{"compound": "NbVO5", "space_group": "P-1", "method": "DFT-HSE06", "calculated band gap [eV]": 3.22}
{"compound": "LiMg2Os3", "space_group": "R-3m", "method": "DFT-r2SCAN", "enthalpy of formation [eV per atom]": 0.13}
{"compound": "Cs5GdS4", "space_group": "I222", "method": "DFT-PBE", "enthalpy of formation [eV per atom]": -1.33}
{"compound": "CsPbTaO4", "space_group": "Pnma", "method": "HSEsol", "V/N [A^3/atom]": 20.0}
{"compound": "CsFeBr2F", "space_group": "I4/mmm", "method": "DFT-r2SCAN", "total magnetic moment per atom [Bohr magnetons per atom]": 0.00}
{"compound": "chalcopyrite CuBSe2", "space_group": "I-42d", "method": "DFT-r2SCAN", "calculated minimum direct energy gap [eV]": 1.71}
{"compound": "Cs2CoMnO4", "space_group": "I-4", "method": "r²SCAN+rVV10", "V/N [A^3/atom]": 17.8}
{"compound": "Co2BeGe2", "space_group": "P-4c2", "method": "DFT-r2SCAN", "calculated density [g cm⁻³]": 7.53, "energy relative to the most stable decomposition products [meV atom⁻¹]": 173, "cohesive energy per atom [eV per atom]": 4.18, "Fermi-level density of states [per eV per atom]": 0.12}